amorphous HfO2 with 6.7 OH per nm², adsorbed product of the step O-HfCl3* + H2O → O-HfCl2(OH)* + HCl (earlier: HfCl4 binds at O-H and loses Cl as HCl), coverage 0.84 per nm² by r2SCAN on r2SCAN+rVV10 geometries (remark: one small patch, and a learned potential made the glass; the product may have lower forms) → ΔE_vac (adsorbate-covered minus adsorbate-free surface) 1.10 eV
SiO₂(101) (α-cristobalite, single SiOH: 4.9 nm⁻²), adsorbed product of the step O-Mg(C5H5)* + NH3 → O-Mg(NH2)* + CpH (earlier: MgCp2 binds at O-H and loses Cp as CpH), adsorbate coverage of 0.61 per nm² by r2SCAN on r2SCAN+rVV10 geometries (remark: the product may have lower forms) → ΔE_vac (adsorbate-covered minus adsorbate-free surface) 0.08 eV